Calculated properties

With LAK on r²SCAN geometries, we obtain for a Zn atom (bonded to 4 O; 3.34 Å from the defect) at an O vacancy holding two H (charge 0; as two H on metals; the missing O was bonded to 3 In and 1 Zn; nearest metals Zn at 1.9 Å, In at 2.2 Å, In at 2.2 Å, In at 2.3 Å and Ga at 3.1 Å) in InGaZnO4 quenched into the amorphous state at 3 K ps⁻¹ (remark: such values missed their lab check; a learned potential made the glass) a ⁶⁷Zn NMR quadrupolar coupling parameter C_Q of 16.1 MHz.
Calculations on a Zn atom (bonded to 4 O; 2.26 Å from the defect) at interstitial H (charge -1; as a hydroxyl; nearest metals Zn at 2.3 Å, Zn at 2.4 Å, In at 2.5 Å, Ga at 2.6 Å and Ga at 2.8 Å) in amorphous InGaZnO_x (In/Ga/Zn molar ratio 1/1/2) with LAK on r²SCAN geometries (remark: such values missed their lab check; a learned potential made the glass; it may ionize in a larger cell; metals trap two of the electrons, and in HSE06 such forms are almost never as stable as charge +1) yield a ⁶⁷Zn NMR quadrupolar coupling parameter C_Q of -14.0 MHz.
With r2SCAN, we obtain for a Zn atom (bonded to 4 O; 2.68 Å from the defect) at interstitial H (charge -1; as a hydroxyl; nearest metals Ga at 2.3 Å, Ga at 2.4 Å, Zn at 2.6 Å, Zn at 2.6 Å and Zn at 2.6 Å) in amorphous In-Ga-Zn oxide (In:Ga:Zn = 2:1:1) (remark: such values missed their lab check; a learned potential made the glass; it may ionize in a larger cell; metals trap two of the electrons, and in HSE06 such forms are almost never as stable as charge +1) a ⁶⁷Zn NMR quadrupolar coupling parameter C_Q of 19.3 MHz and an electric-field-gradient (EFG) asymmetry η of 0.84.
With r2SCAN, we obtain for a Zn atom (bonded to 5 O; 3.56 Å from the defect) at interstitial H (charge +1; as a hydroxyl; nearest metals In at 2.5 Å, In at 2.7 Å, In at 2.7 Å, Zn at 2.8 Å and Zn at 3.0 Å) in amorphous In-Ga-Zn oxide (In:Ga:Zn = 5:1:6) (remark: such values missed their lab check; a learned potential made the glass) a ⁶⁷Zn NMR quadrupolar coupling parameter C_Q of 14.5 MHz and an electric-field-gradient (EFG) asymmetry η of 0.25.
Calculations on a Zn atom (bonded to 4 O; 3.84 Å from the defect) (the lower in coupling of 2 such) at an O vacancy holding one H (charge -1; as H on metal; the missing O was bonded to 2 Ga and 1 Zn; nearest metals Ga at 1.8 Å, Zn at 2.0 Å, Ga at 2.4 Å, Zn at 2.5 Å and Zn at 3.1 Å) in amorphous InGaZnO_x (In/Ga/Zn molar ratio 1/3/6) with r2SCAN (remark: such values missed their lab check; a learned potential made the glass; it may ionize in a larger cell; metals trap two of the electrons, and in HSE06 such forms are almost never as stable as charge +1) yield a ⁶⁷Zn NMR quadrupolar coupling parameter C_Q of -17.4 MHz and an electric-field-gradient (EFG) asymmetry η of 0.38.
With r2SCAN, we obtain for a Zn atom (bonded to 3 O; to 4 O without the defect; 2.52 Å from the defect) at an O vacancy holding one H (charge +1; as H on metal; the missing O was bonded to 1 In and 3 Zn; nearest metals Zn at 1.9 Å, Zn at 1.9 Å, Zn at 2.5 Å, In at 2.7 Å and In at 3.3 Å) in amorphous In-Zn mixed oxide with a molar In-to-Zn ratio of 1:3 (remark: such values missed their lab check; a learned potential made the glass; the structure isn't a minimum in HSE06) a ⁶⁷Zn NMR quadrupolar coupling parameter C_Q of 51.8 MHz and an electric-field-gradient (EFG) asymmetry η of 0.38.
With HSE06 on r²SCAN geometries, we obtain for a Zn atom (bonded to 4 O at 1.92 to 2.05 Å) in amorphous InGaZnO_x (In/Ga/Zn molar ratio 2/1/3) (defect-free, quenched sample 1) (remark: such values missed their lab check; a learned potential made the glass) a ⁶⁷Zn NMR quadrupolar coupling parameter C_Q of 21.7 MHz.
With LAK on r²SCAN geometries, we obtain for a Zn atom (bonded to 4 O; 3.05 Å from the defect) at interstitial H (charge +1; as a hydroxyl; nearest metals Zn at 2.4 Å, Zn at 2.5 Å, Zn at 2.5 Å, Zn at 2.6 Å and Zn at 2.6 Å) in amorphous Ga-Zn oxide (Ga:Zn = 1:5) (remark: such values missed their lab check; a learned potential made the glass) a ⁶⁷Zn NMR quadrupolar coupling parameter C_Q of -18.5 MHz.
With HSE06 on r²SCAN geometries, we obtain for a Zn atom (bonded to 4 O at 1.96 to 1.99 Å) in amorphous InGaZnO_x (In/Ga/Zn molar ratio 4/2/3) (defect-free, quenched sample 2) (remark: such values missed their lab check; a learned potential made the glass; the sign means little, as η is near 1) a ⁶⁷Zn NMR quadrupolar coupling parameter C_Q of 6.8 MHz.